DFT results

We ran r2SCAN+rVV10 on trigonal CoSe2 (P-3m1, No. 164) and found that its absorptive part of the interband relative permittivity at 3 eV is 11 and its absorptive part of the interband relative permittivity at 5 eV is 6.0.